DFT results

Within r2SCAN meta-GGA, CuLu$_{5}$Se$_{6}$S$_{2}$ [R3m, no. 160] is found to have an atomic volume of 26 Å^3/atom. Si$_{3}$Ge$_{4}$ [C2/m, no. 12] (at 1 GPa) was studied in DFT-LDA, where its calculated electronic band gap equals 0.4 eV. Within r2SCAN+D3(BJ), Sn$_{2}$S$_{3}$Se [P-1, no. 2] (-2.4% biaxial strain in the (001) plane) is found to have a lattice parameter a of 6.324 Å, a b lattice parameter of 7.221 Å, a unit cell dimension c of 7.402 Å, a density of 4.910 g/cc, an average nearest-neighbor distance of 2.569 Å and a shortest Se–neighbor distance in the first coordination shell of 2.660 Å. Within r2SCAN meta-GGA, AgLi$_{2}$Sb [Amm2, no. 38] is found to have a formation energy of -0.2 eV/atom. Within r2SCAN meta-GGA, SnNb$_{3}$O$_{6}$ [P6$_{3}$22, no. 182] (remark: doubtful: the average over energy may be far from the value at the Fermi level itself, and can even change the other way) is found to have an average DOS within approximately ±0.4 eV of the Fermi level of 0.438 states/eV per atom. Cu$_{2}$V [Cmcm, no. 63] was studied in DFT-LDA, where its calculated electronic band gap equals 0.0 eV. Within vdW-DF-cx, Zr2PdAuGa2 [P3m1] (P3m1 order with 25% unlike pairs) is found to have an average DOS within approximately ±0.4 eV of the Fermi level of 0.545 states/eV per atom. Within PET-OMat-S (machine-learned potential), Ir8Ge [I4/mmm] is found to have a lowest Γ-point phonon frequency excluding acoustic modes (imaginary reported as negative) of 59.19 cm^-1.